Compound  Symmetry  Theory  Phonon-screened direct-exciton binding energy E$_{b}$ [eV]  Exciton radius for the direct transition with phonon screening [Å]
RbIrS$_{2}$  R$\bar{3}$m  Pollmann-Büttner model on r²SCAN+rVV10, with the ions' screening  0.0571  13.5